Simulation summary

| Compound | Case | Theory | Bond length d(Sb-F) [Å] | Sb–oxo bond length [Å] | d(Sb–OH) [Å] |
|---|---|---|---|---|---|
| SbOF4(OH)²⁻ (aq) | octahedral coordination, spin singlet | B3LYP-D4/C-PCM with no outer waters | 2.002 | 1.879 | 2.004 |